Computed values

Formula	Symmetry	Case	Theory	Remark	Isotropic ⁸⁹Y hyperfine coupling a [MHz]	Axial ⁸⁹Y hyperfine coupling b (A∥ = a + 2b) [MHz]
cubic yttria	Ia-3, cubic	nitrogen replacing oxygen neighboring an yttrium vacancy defect, charge +1, spin 1/2, on the Y site with 6 O at a mean 2.28 Å, about C1 symmetry, nucleus: Y with 6 O at 2.16 to 2.80 Å, 3.72 Å from the atom with the most spin	HSE	the isotropic part lacks core polarization	-0.90	-0.22